Relaxed structures from a DFT study of these cases:
- a bilayer of α-In2Se3-type In2S3 (fourfold side up) on α-In2Se3-type In2S3 (fourfold side down) in AbBcA BaCcB stacking; at -2% biaxial strain, sites lettered from the bottom, anions in capitals
- a bilayer of α-In2Se3-type In2S3 (fourfold side up) on α-In2Se3-type In2S3 (fourfold side down) midway between AbBcA BaCcB and AbBcA CbAaC stacking; at -2% biaxial strain, sites lettered from the bottom, anions in capitals
- a bilayer of α-In2Se3-type In2S3 (fourfold side up) on α-In2Se3-type In2S3 (fourfold side down) in AbBcA AcBbA stacking; at -2% biaxial strain, sites lettered from the bottom, anions in capitals
- a bilayer of α-In2Se3-type In2S3 (fourfold side up) on α-In2Se3-type In2S3 (fourfold side down) sliding from AbBcA BaCcB to AbBcA CbAaC stacking; at -2% biaxial strain, sites lettered from the bottom, anions in capitals
- a bilayer of α-In2Se3-type In2S3 (fourfold side up) on α-In2Se3-type In2S3 (fourfold side down) with its upper layer shifted 5/12 of the cell's long diagonal from AbBcA AcBbA stacking; at -2% biaxial strain, sites lettered from the bottom, anions in capitals

They can include metastable forms, forms that only their symmetry keeps from distorting, and reference structures, such as a clean host or a free molecule. Many lattices were held, and may come from another functional.

A free-standing sheet (4 In and 6 S atoms), relaxed in r2SCAN+rVV10:
10
Lattice="3.2825 -1.8951 0 3.2825 1.8951 0 0 0 31" pbc="T T F"
S 0 0 7.155
In 2.188 0 8.348
S 2.188 0 10.728
In 4.377 0 12.38
S 0 0 13.622
S 0 0 17.378
In 4.377 0 18.62
S 2.188 0 20.272
In 2.188 0 22.652
S 0 0 23.845

A free-standing sheet (4 In and 6 S atoms), relaxed in r2SCAN+rVV10 with the layers' lateral shift held:
10
Lattice="3.2825 -1.8951 0 3.2825 1.8951 0 0 0 31" pbc="T T F"
S 0.045 0 7.58
In 2.236 0 8.773
S 2.17 0 11.153
In 4.34 0 12.804
S 6.527 0 14.044
S 2.047 0 17.085
In 6.452 0 18.314
S 3.872 0 20.128
In 2.015 0 21.947
S 6.403 0 23.172

A free-standing sheet (4 In and 6 S atoms), relaxed in r2SCAN+rVV10:
10
Lattice="3.2825 -1.8951 0 3.2825 1.8951 0 0 0 31" pbc="T T F"
S 0 0 7.521
In 2.188 0 8.714
S 2.188 0 11.095
In 4.377 0 12.746
S 0 0 13.986
S 2.188 0 17.014
In 0 0 18.254
S 4.377 0 19.905
In 4.377 0 22.286
S 2.188 0 23.479

A free-standing sheet (4 In and 6 S atoms), relaxed in r2SCAN+rVV10 with the layers' lateral shift held:
10
Lattice="3.2825 -1.8951 0 3.2825 1.8951 0 0 0 31" pbc="T T F"
S 6.495 0 7.496
In 2.114 0 8.689
S 2.219 0 11.068
In 4.433 0 12.72
S 0.059 0 13.96
S 2.692 0 17.04
In 0.504 0 18.28
S 4.901 0 19.932
In 4.98 0 22.311
S 2.788 0 23.505

A free-standing sheet (4 In and 6 S atoms), relaxed in r2SCAN+rVV10 with the layers' lateral shift held:
10
Lattice="3.2825 -1.8951 0 3.2825 1.8951 0 0 0 31" pbc="T T F"
S 6.535 0 7.459
In 2.156 0 8.653
S 2.202 0 11.032
In 4.4 0 12.684
S 0.025 0 13.924
S 3.308 0 17.076
In 1.118 0 18.316
S 5.484 0 19.968
In 5.439 0 22.347
S 3.252 0 23.541

A free-standing sheet (4 In and 6 S atoms), relaxed in rev-vdW-DF2:
10
Lattice="3.3019 -1.9063 0 3.3019 1.9063 0 0 0 31" pbc="T T F"
S 0 0 7.151
In 2.201 0 8.362
S 2.201 0 10.765
In 4.403 0 12.413
S 0 0 13.674
S 0 0 17.326
In 4.403 0 18.587
S 2.201 0 20.235
In 2.201 0 22.638
S 0 0 23.849

A free-standing sheet (4 In and 6 S atoms), relaxed in rev-vdW-DF2 with the layers' lateral shift held:
10
Lattice="3.3019 -1.9063 0 3.3019 1.9063 0 0 0 31" pbc="T T F"
S 0.052 0 7.569
In 2.256 0 8.781
S 2.179 0 11.183
In 4.361 0 12.831
S 6.561 0 14.091
S 2.058 0 17.037
In 6.49 0 18.286
S 3.884 0 20.107
In 2.032 0 21.936
S 6.448 0 23.178

A free-standing sheet (4 In and 6 S atoms), relaxed in rev-vdW-DF2:
10
Lattice="3.3019 -1.9063 0 3.3019 1.9063 0 0 0 31" pbc="T T F"
S 0 0 7.51
In 2.201 0 8.721
S 2.201 0 11.124
In 4.403 0 12.772
S 0 0 14.031
S 2.201 0 16.968
In 0 0 18.229
S 4.403 0 19.876
In 4.403 0 22.279
S 2.201 0 23.491

A free-standing sheet (4 In and 6 S atoms), relaxed in rev-vdW-DF2 with the layers' lateral shift held:
10
Lattice="3.3019 -1.9063 0 3.3019 1.9063 0 0 0 31" pbc="T T F"
S 6.512 0 7.493
In 2.105 0 8.705
S 2.241 0 11.103
In 4.475 0 12.752
S 0.076 0 14.012
S 2.705 0 16.987
In 0.504 0 18.247
S 4.929 0 19.895
In 5.013 0 22.297
S 2.808 0 23.508

A free-standing sheet (4 In and 6 S atoms), relaxed in rev-vdW-DF2 with the layers' lateral shift held:
10
Lattice="3.3019 -1.9063 0 3.3019 1.9063 0 0 0 31" pbc="T T F"
S 6.593 0 7.438
In 2.19 0 8.65
S 2.205 0 11.052
In 4.411 0 12.7
S 0.011 0 13.961
S 3.313 0 17.039
In 1.109 0 18.3
S 5.507 0 19.948
In 5.491 0 22.35
S 3.291 0 23.562

A free-standing sheet (4 In and 6 S atoms), relaxed in optB86b-vdW:
10
Lattice="3.2949 -1.9023 0 3.2949 1.9023 0 0 0 31" pbc="T T F"
S 0 0 7.149
In 2.197 0 8.365
S 2.197 0 10.764
In 4.393 0 12.413
S 0 0 13.676
S 0 0 17.324
In 4.393 0 18.587
S 2.197 0 20.236
In 2.197 0 22.635
S 0 0 23.851

A free-standing sheet (4 In and 6 S atoms), relaxed in optB86b-vdW with the layers' lateral shift held:
10
Lattice="3.2949 -1.9023 0 3.2949 1.9023 0 0 0 31" pbc="T T F"
S 0.053 0 7.563
In 2.253 0 8.778
S 2.173 0 11.177
In 4.351 0 12.826
S 6.546 0 14.088
S 2.054 0 17.043
In 6.474 0 18.295
S 3.888 0 20.113
In 2.023 0 21.935
S 6.428 0 23.181

A free-standing sheet (4 In and 6 S atoms), relaxed in optB86b-vdW:
10
Lattice="3.2949 -1.9023 0 3.2949 1.9023 0 0 0 31" pbc="T T F"
S 0 0 7.503
In 2.197 0 8.718
S 2.197 0 11.119
In 4.393 0 12.767
S 0 0 14.029
S 2.197 0 16.971
In 0 0 18.233
S 4.393 0 19.881
In 4.393 0 22.282
S 2.197 0 23.497

A free-standing sheet (4 In and 6 S atoms), relaxed in optB86b-vdW with the layers' lateral shift held:
10
Lattice="3.2949 -1.9023 0 3.2949 1.9023 0 0 0 31" pbc="T T F"
S 6.491 0 7.487
In 2.092 0 8.703
S 2.241 0 11.098
In 4.471 0 12.748
S 0.081 0 14.01
S 2.695 0 16.989
In 0.499 0 18.252
S 4.915 0 19.9
In 5.008 0 22.299
S 2.808 0 23.514

A free-standing sheet (4 In and 6 S atoms), relaxed in optB86b-vdW with the layers' lateral shift held:
10
Lattice="3.2949 -1.9023 0 3.2949 1.9023 0 0 0 31" pbc="T T F"
S 6.561 0 7.432
In 2.166 0 8.648
S 2.209 0 11.048
In 4.416 0 12.697
S 0.024 0 13.96
S 3.319 0 17.04
In 1.121 0 18.303
S 5.504 0 19.952
In 5.461 0 22.352
S 3.266 0 23.568

A free-standing sheet (4 In and 6 S atoms), relaxed in LDA:
10
Lattice="3.2459 -1.874 0 3.2459 1.874 0 0 0 31" pbc="T T F"
S 0 0 7.259
In 2.164 0 8.456
S 2.164 0 10.825
In 4.328 0 12.44
S 0 0 13.688
S 0 0 17.312
In 4.328 0 18.56
S 2.164 0 20.175
In 2.164 0 22.544
S 0 0 23.741

A free-standing sheet (4 In and 6 S atoms), relaxed in LDA with the layers' lateral shift held:
10
Lattice="3.2459 -1.874 0 3.2459 1.874 0 0 0 31" pbc="T T F"
S 0.117 0 7.487
In 2.287 0 8.685
S 2.117 0 11.048
In 4.235 0 12.665
S 6.391 0 13.914
S 1.204 0 17.088
In 5.53 0 18.336
S 3.317 0 19.954
In 3.085 0 22.313
S 0.929 0 23.511

A free-standing sheet (4 In and 6 S atoms), relaxed in LDA:
10
Lattice="3.2459 -1.874 0 3.2459 1.874 0 0 0 31" pbc="T T F"
S 0 0 7.663
In 2.164 0 8.861
S 2.164 0 11.23
In 4.328 0 12.844
S 0 0 14.093
S 2.164 0 16.906
In 0 0 18.156
S 4.328 0 19.769
In 4.328 0 22.139
S 2.164 0 23.337

A free-standing sheet (4 In and 6 S atoms), relaxed in LDA with the layers' lateral shift held:
10
Lattice="3.2459 -1.874 0 3.2459 1.874 0 0 0 31" pbc="T T F"
S 6.413 0 7.637
In 2.081 0 8.835
S 2.198 0 11.201
In 4.39 0 12.817
S 0.065 0 14.066
S 2.667 0 16.934
In 0.504 0 18.183
S 4.849 0 19.797
In 4.917 0 22.166
S 2.751 0 23.364

A free-standing sheet (4 In and 6 S atoms), relaxed in LDA with the layers' lateral shift held:
10
Lattice="3.2459 -1.874 0 3.2459 1.874 0 0 0 31" pbc="T T F"
S 6.465 0 7.592
In 2.136 0 8.79
S 2.175 0 11.159
In 4.348 0 12.773
S 0.023 0 14.022
S 3.269 0 16.978
In 1.102 0 18.227
S 5.421 0 19.841
In 5.382 0 22.21
S 3.219 0 23.408

A free-standing sheet (4 In and 6 S atoms), relaxed in r2SCAN+rVV10 with the layers' lateral shift held:
10
Lattice="3.2825 -1.8951 0 3.2825 1.8951 0 0 0 31" pbc="T T F"
S 3.277 1.777 7.437
In 2.182 -0.125 8.631
S 2.188 0.05 11.005
In 4.381 0.095 12.659
S 3.29 -1.797 13.899
S 3.29 0.376 17.101
In 1.099 0.379 18.341
S 5.47 0.424 19.995
In 5.465 0.599 22.369
S 3.277 0.592 23.563
